HSE06 run on Ir2PtRu3Sn3Ti3 (Imm2) finished: E_form = -0.77 eV/atom
HSE12s run on Al3CuRh (P3m1) finished: DOS near EF (about ±0.4 eV) = 0.207 states/eV per atom
WC run on Al5CaRh (P4/mmm), substitutional lanthanum impurity at the calcium site, sublattice concentration 1/4 (remark: doubtful: it includes the strain energy of another functional's geometry) finished: energy of substitution = -0.46 eV
r²SCAN run on body-centered cubic Ti finished: lattice parameter a = 3.254 Å, D_calc = 4.616 g/cm^3, nearest-neighbor distance averaged over all atoms = 2.818 Å, average distance d_avg from Ti to the 8 nearest atoms = 2.818 Å; vs experimental value: a = 3.311 Å (β, A2 (bcc), phase stable above about 882 C), density = 4.4 g/cm³ (β, bcc, high-temperature phase)
LDA run on As2HfMg (R3m), (11-20)-oriented surface, thickness t = 9.5 Å finished: DOS near EF (about ±0.2 eV) = 0.243 states/eV per atom
LDA run on RhPt3 (P4/mmm), (110) surface, 5.8 Å film finished: workfunction = 5.72 eV
HSE06 run on Ca2Rh3CuSb4 (C222), Cd substituting for Ca, 1 in 6 finished: DOS near EF (about ±0.4 eV) = 0.396 states/eV per atom
r²SCAN run on AlN2Sc (C2/m) finished: lattice parameter a = 13.31 Å, lattice parameter b = 3.032 Å, c lattice constant = 10.08 Å
HSE06+D3(BJ) run on Sb4SeSTe4 (Pm) (remark: doubtful: the gap is so narrow that the bands may be inverted) finished: me* = 0.21 m0
HSE06 run on Ir4Ru (R-3m), (10-11)-oriented surface, thickness t = 4.7 Å (remark: doubtful: it includes the strain energy of another functional's geometry) finished: surface formation energy = 3.23 J/m2
r2SCAN+D3(BJ) run on Ga2Se3 (C2/m) finished: lattice parameter a = 13.48 Å, lattice parameter b = 3.689 Å, c lattice constant = 10.17 Å, D_calc = 4.986 g/cm^3, nearest-neighbor distance averaged over all atoms = 2.399 Å, interaxial angle β in the conventional cell = 97.46 deg
r²SCAN run on Cd4Hg2Se5Te (P3m1), substitutional gallium impurity at the cadmium site (site 4 of 4), sublattice concentration 1/16 finished: calculated electronic gap between occupied and empty levels = 0.000 eV
PBEsol+DMFT run on AsTiV (P4/nmm) finished: largest long-lived d-shell local moment in the paramagnetic state = 0.145 μ_B, largest unscreened (instantaneous) d-shell local moment = 1.818 μ_B, mass enhancement m*/m = 1.225
r²SCAN run on FeGeO3 clinopyroxene (C2/c), (110)-oriented surface, thickness t = 13.0 Å finished: workfunction = 4.43 eV
LDA run on CSi7Sn8 (P1), neutral tin-on-silicon antisite defect (site 7 of 7), 32-atom supercell finished: DOS near EF (about ±0.4 eV) = 0.136 states/eV per atom
GGA-PBEsol run on K5NaP2 (P3m1) finished: maximum zone-centre vibrational frequency of the computational cell = 192.0 cm^-1
HSE06 run on IrKSe2 (R-3m), (11-20)-oriented surface, thickness t = 9.7 Å (remark: doubtful: it includes the strain energy of another functional's geometry) finished: surface formation energy = 0.80 J/m2
GGA-PBEsol run on HfZr2NbN4 (R-3m) finished: DOS near EF (about ±0.4 eV) = 0.344 states/eV per atom
r²SCAN run on Cu4RhZn5 (P4/mmm), (101)-oriented surface, thickness t = 11.6 Å (remark: doubtful) finished: DOS near EF (about ±0.2 eV) = 0.300 states/eV per atom
HSE06 run on NiAuTe4 (P2/m), neutral Te vacancy (4-fold site), 24-atom cell finished: DOS near EF (about ±0.4 eV) = 0.358 states/eV per atom
GGA-PBEsol run on CuFe3Sb12 (R-3) finished: DOS near EF (about ±0.4 eV) = 0.655 states/eV per atom, DOS spin polarization near EF = -21.85 %, highest spin magnetic moment among all atomic sites = 0.305 μ_B
HSE12s run on S2Se2UZr (Pmn21) (remark: doubtful: it includes the strain energy of another functional's geometry) finished: formation energy referenced to the Pnma phases of USSe and ZrSSe = 23.03 meV atom⁻¹
TASK run on GaO3Si (P-31m) finished: calculated Eg = 5.61 eV
GGA-PBEsol run on BaCa2Mg9 (R-3m), substitutional titanium impurity at the calcium site, Ti doping level: 25% (remark: doubtful) finished: highest spin magnetic moment among all atomic sites = 1.896 μ_B